initially clean Ru(10-10) with 13.1 O atoms added per nm², recoil ejection of RuO from the surface, collective kick of the RuO unit (shared ligands in) along the surface normal, outward, 8 Ru–Ru, 2 Ru–O and 2 O–Ru bonds to the surface, Ru at −1.59 Å relative to the highest atom, 0.92 nm² cell, 0 K, one 10.74 eV trajectory by r2SCAN molecular dynamics -> mag. moment on the RuO (atomic spheres, 146.07 fs) 3.35 Bohr magnetons, mag. moment on the RuO (atomic spheres, 200.06 fs) 3.36 Bohr magnetons